Calculated properties

Calculations on Co(CH2CHCH2)(CO)3 + (CH3)2NNH2 → Co(CH3N(CH3)NH)(CO)3 + CH3CHCH2 (protonolysis, gas phase) with ωB97M-V//ωB97X-D3(BJ) (remark: this method missed its lab check on transition metals' reaction enthalpies) yield a reaction enthalpy at 298 K of 23.9 kJ/mol, a Gibbs energy of reaction at 100 °C and 1 bar of 21.3 kJ/mol, a Gibbs energy of reaction at 200 °C and 1 bar of 21.0 kJ/mol, a Gibbs energy of reaction at 300 °C and 1 bar of 20.8 kJ/mol and a Gibbs energy of reaction at 400 °C and 1 bar of 20.7 kJ/mol. Calculations on the gas-phase reaction In(CH3)3 + HBr → In(CH3)2Br + CH4 with ωB97M-V//ωB97X-D3(BJ) yield a reaction enthalpy at 298 K of -178.2 kJ/mol, a Gibbs energy of reaction at 100 °C and 1 bar of -171.6 kJ/mol, a Gibbs energy of reaction at 200 °C and 1 bar of -169.8 kJ/mol, a Gibbs energy of reaction at 300 °C and 1 bar of -167.8 kJ/mol and a Gibbs energy of reaction at 400 °C and 1 bar of -165.7 kJ/mol.